DFT results

RPBE predicts that in-plane Ti diffusion at the Rh(111)/TiN(111) coincidence interface (N-terminated TiN) (16:13 lattice match, 13.9° rotation, strains of -0.4% and -0.4% in TiN) (remark: the same calculation in r2SCAN missed its lab check; an idealized interface) has a segregation energy from its most stable site in bulk Rh (negative if bound) of -1.20 eV.
r2SCAN predicts that Pt diffusion along the Σ5 (210)[001] symmetric tilt grain boundary in fcc Rh (remark: this method missed its lab check) has a segregation energy from its most stable site in bulk Rh (negative if bound) of -0.29 eV.
RPBE predicts that O diffusion along the coincidence interface of Rh(111) with N-terminated wurtzite AlN(000-1) (4:3 lattice match, 30° rotation, strains of -0.1% and -0.1% in AlN) (remark: the same calculation in r2SCAN missed its lab check; an idealized interface; metastable, as the host can rebuild around the defect) has a segregation energy from its most stable site in bulk Rh (negative if bound) of -1.38 eV.
PBEsol gives Mo diffusion along the coincidence interface of Rh(111) with Al-terminated α-Al2O3(0001) (3:1 lattice match, 30° rotation, strains of -2.2% and -2.2% in Al2O3) (remark: the same calculation in r2SCAN missed its lab check; an idealized interface; the cell's two interfaces act on each other across the thin layer) a segregation energy from its most stable site in bulk Rh (negative if bound) of -0.29 eV.